We ran ωB97M-V//ωB97X-D3(BJ) on dissociative ionization of gas-phase HfCl₂ by electron impact to give HfCl⁺ + Cl + 2e⁻ (remark: not checked against measurements; spin-contaminated) and found that its thermodynamic threshold energy at 0 K is 12.24 eV.
We ran HSE06 ΔSCF on r2SCAN geometries on Ta on Ge's site in rutile GeO2 (P42/mnm) (charge +1, atom: Ge with 6 O at 1.85 to 1.91 Å, 2.9 Å from the defect) (remark: such values missed their lab check) and found that its Ge 2p binding energy shift with respect to the pristine bulk is 0.41 eV.
We ran RPBE//rev-vdW-DF2 on SiH₃Br(ads) → SiH₂Br(ads) + H(ads) on hexagonal MoSi₂(101̄1) (Si termination) (remark: the saddle is mainly another motion than the bond's breaking; further bonds break past the saddle) and found that its ETS − E(gas-phase reactant) is 0.50 eV.
When the gas-phase reaction GaMe3(NMe3) → GaMe3 + NMe3 is calculated with ωB97M(2)//PBE0-D3(BJ) (remark: this method missed its lab check), the bond-breaking enthalpy at 298 K is 89.9 kJ/mol.